Calculated properties

Crystal, Symmetry, System, Theory, Work function [eV]
intermetallic CaAuIn (100), Pnma, 14.6 Å thick film, r²SCAN, 2.8